Computed values

single N2 molecule on ideal (defect-free) free-standing 2D InSe monolayer
functional: HSE06-D3(BJ) on r2SCAN+rVV10 geometries
remark: r2SCAN+rVV10 missed its lab check on the few such cases measured
adsorption energy (in its physisorption well, negative if bound): -0.123 eV
energy relative to the free gas (in its well within the opening): 2.61 eV